Q: What does r2SCAN+rVV10 give for Br-substituted SrO-terminated tetragonal SrTiO₃(001), initially bare, with 5.0 O per nm² each swapped for 2 Br (1.21 nm² cell) (remark: a rebuilt layer, which a real surface needn't reach)?
A: The highest occupied level of the slab's upper half (relative to vacuum) is -5.92 eV and the lowest unoccupied level of the slab's upper half (relative to vacuum) is -3.38 eV.

Task: estimate the hybrid DFT (HSE06) result for oxygen vacancy near the a-ZrO₂/a-SiO₂ interface (5.7 Å into the amorphous ZrO2 from interface 2, at a site bonded to 3 Zr) (remark: one site in one model; this method missed its lab check).
Answer: effective correlation energy U (charge 0) 1.14 eV and effective correlation energy U (charge -1) 0.12 eV

Q: What does DFT (r2SCAN) give for an O atom (bonded to 4 In; 2.88 Å from the defect) at an O vacancy holding two H (charge 0; as two H on metals; the missing O was bonded to 2 In and 1 Zn; nearest metals Zn at 1.9 Å, In at 2.2 Å, In at 2.4 Å, Zn at 3.2 Å and In at 3.4 Å) in a-In-Zn-O (cation ratio In:Zn = 5:1) (remark: not checked against measurements; a learned potential made the glass; the structure isn't a minimum in HSE06; with the core hole its sign may differ)?
A: The initial-state O 1s binding-energy shift (relative to its element's mean in the defect-free film) is 0.03 eV and the initial-state O 1s binding-energy shift (relative to the same atom without the defect) is -0.19 eV.

Q: What does DFT (r2SCAN) give for Bi_Ga in gallium monophosphide?
A: The distance from the Bi atom to its nearest neighbour, P (charge 0) is 2.66 Å and the displacement of the Bi atom from the lattice site (charge 0) is 0.32 Å.

Task: estimate the hybrid DFT (HSE06) result for a La_Hf-Mg_Hf pair in ordered Hf₀.₅Zr₀.₅O₂ (Pc) (polar orthorhombic phase, Hf and Zr in alternate (001) planes, charge 0, spin 1/2, about C1 symmetry, nucleus: Zr with 7 O at 2.04 to 2.30 Å, 2.1 Å from the atom with the most spin) (remark: a lower, rearranged state exists; the isotropic part lacks core polarization).
Answer: axial ⁹¹Zr hyperfine coupling b (A∥ = a + 2b) 0.59 MHz

Task: estimate the LAK on r2SCAN geometries result for an In atom (neighbours O at 2.11, 2.14, 2.18 and 2.24 Å; H at 1.85 Å; nearest metal Zn at 2.82 Å; 1.85 Å from the defect) at an O vacancy holding one H (charge 0; as H on metal; the missing O was bonded to 2 In and 1 Ga; nearest metals In at 1.7 Å, In at 2.1 Å, Ga at 2.9 Å, Zn at 3.0 Å and Ga at 3.1 Å) in low-density a-InGaZnO₄ model with ρ = 5.53 g·cm⁻³ (remark: not checked against measurements; a learned potential made the glass; it may ionize in a larger cell; the isotropic part lacks core polarization; this form is never the stable one in HSE06).
Answer: isotropic ¹¹⁵In hyperfine coupling -39.9 MHz, principal ¹¹⁵In hyperfine value (smallest in size) 26.1 MHz, principal ¹¹⁵In hyperfine value (middle in size) -68.5 MHz and principal ¹¹⁵In hyperfine value (largest in size) -77.3 MHz

Q: What does r2SCAN on r2SCAN+rVV10 geometries give for the adsorbed product of the step H2S → SH* + H* (H2S dissociates at a bond to H) on O(2×1)/W(110) with threefold-hollow adsorption at θ_O = 0.5 (coverage 0.88 per nm²) (remark: the product may have lower forms)?
A: The work function with the adsorbate is 4.97 eV.

Q: What does RPBE//rev-vdW-DF2 give for Me-amd loss from adsorbed Al(Me-amd)(CH₃) on Al-terminated Ni₂Al₃(101̄1), giving adsorbed Al(CH₃) and adsorbed Me-amd (Me-amd: N,N'-dimethylacetamidinate) (remark: this method puts whole depositions too far uphill)?
A: The reaction energy (each species adsorbed separately) is -0.49 eV.

Q: What does optB88-vdW//rev-vdW-DF2 give for the elementary step MoOCl₄* → MoCl₄* + O* on Zn-covered Mo(110) with 14.3 preadsorbed Zn atoms per nm² (1.12 nm² cell) (remark: the same calculation in rev-vdW-DF2 missed its lab check on clean surfaces' barriers; only an estimate, as no saddle converged)?
A: The activation barrier from the adsorbed reactant is 1.58 eV and the energy of the transition state relative to the gas-phase reactant is -1.04 eV.

Task: estimate the hybrid DFT (HSE06) result for a Be_C-Si_C pair in diamond (carbon) (in its lowest form at each charge).
Answer: lowest principal value of the elastic dipole (positive if it expands the crystal) (charge -1, Fermi level at the valence band top) 19.4 eV, middle principal value of the elastic dipole (positive if it expands the crystal) (charge -1, Fermi level at the valence band top) 39.8 eV and highest principal value of the elastic dipole (positive if it expands the crystal) (charge -1, Fermi level at the valence band top) 39.8 eV

Task: estimate the DFT-PBEsol result for the band of the bend of OH bonded to two Hf and Mo (mixed with the bend of OH bonded to two Hf; the higher in wavenumber of 2 such; one mode per cell) at the reacting site after the step O-H* + MoO2Cl2 → O-MoO2Cl* + HCl on hydroxylated m-HfO₂(001) surface at a bridging OH coverage of 7.6 nm⁻² (1.1 nm² cell) (remark: such values missed their lab check in r2SCAN+rVV10; the product may have lower forms).
Answer: harmonic wavenumber 768 cm-1

Q: What does r2SCAN-D4/SMD//B3LYP-D4 give for Si–Si bond cleavage by water in the Si cluster model SiF₃-Si(OH)₃ in the aqueous phase (3 further explicit waters, in pure water, associative path) (remark: this method missed its lab check)?
A: The Gibbs energy barrier at 25 °C (largest rise from the reactants or any minimum reached first) is 90.5 kJ/mol and the log10 of the Eyring rate per bond in s⁻¹ (25 °C, in pure water) is -3.1.